DFT results

According to a hydrogen-like model (on r2SCAN+rVV10's band mass), Zn on Sb's site in Sb2Te3 [R-3m] (remark: a hydrogen-like estimate) has a defect's acceptor level, above the valence-band top of 0.00 eV and a defect's deepest level, from the nearer band edge of 0.00 eV.
At the a hydrogen-like model (on r2SCAN's band mass) level, F_i in CuGe12P3Si16 [P1] (remark: a hydrogen-like estimate) shows a defect's acceptor level, above the valence-band top of 0.03 eV and a defect's deepest level, from the nearer band edge of 0.03 eV.
At the r2SCAN+rVV10, against HSE06's band edges level, Sb on Se's site in CdZn4Te4Se [Imm2] shows a defect's acceptor level, above the valence-band top of 0.52 eV and a defect's deepest level, from the nearer band edge of 0.52 eV.
At the r2SCAN+rVV10, against HSE06's band edges level, Fe_Sb in BiSb7Te12 [C2/m] shows a defect's acceptor level, above the valence-band top of 0.02 eV and a defect's deepest level, from the nearer band edge of 0.02 eV.
At the r2SCAN+rVV10, against HSE06's band edges level, Na_Cd in Be4CdTe5 [I-4m2] shows a defect's acceptor level, above the valence-band top of 0.13 eV and a defect's deepest level, from the nearer band edge of 0.13 eV.
At the r2SCAN, against HSE06's band edges level, F_i in MgS3Zn2 [Cmc21] shows a defect's acceptor level, above the valence-band top of 1.14 eV and a defect's deepest level, from the nearer band edge of 1.14 eV.
At the r2SCAN, against HSE06's band edges level, Be_Ga in calcium-ferrite-type CaGa2O4 shows a defect's acceptor level, above the valence-band top of 1.33 eV and a defect's deepest level, from the nearer band edge of 1.33 eV.
At the a hydrogen-like model (on r2SCAN+rVV10's band mass) level, Mg_In in CdInPSe [R3m] (remark: a hydrogen-like estimate) shows a defect's acceptor level, above the valence-band top of 0.05 eV and a defect's deepest level, from the nearer band edge of 0.05 eV.